First-principles data

r²SCAN predicts that self-trapped holes (a peroxide at charge +2) in amorphous InGaZnO4 (cooled at 270 K/ps) (mean over sites at the top of the valence band) (remark: a learned potential made the glass; not checked against measurements, and a related check on crystals missed) has a (2+/0) defect level below the bottom of the conduction band of 1.57 eV and a (2+/0) defect level above the top of the valence band of -0.21 eV.